DFT results

DFT-r2SCAN gives the Ca–Sr complex (Ca_Hf–Sr_Hf) in m-hafnium(IV) oxide a binding energy (positive if they attract) (Ca_Hf(-2) + Sr_Hf(-2) → Ca_Hf–Sr_Hf(-4)) of -0.77 eV.